Computed values

* NaAcPb2SeS3 (Immm): DFT (PBEsol) conduction-band effective mass 0.17 m0
* GaHfLiPt (F-43m, cubic): PBEsol on HSE06 bands+SOC direction-averaged μe at room temperature 21.38 cm² V⁻¹ s⁻¹, directionally averaged hole mobility at room temperature 70.17 cm² V⁻¹ s⁻¹
* BrI₂KSn (P2₁/m, monoclinic): DD-RSH-CAM computed lowest direct bandgap 3.678 eV
* BiIn₂LaS₂Te₂ (P2/m, monoclinic): PET-OMat-S (machine-learned potential) Debye characteristic temperature from elastic data 173.1 K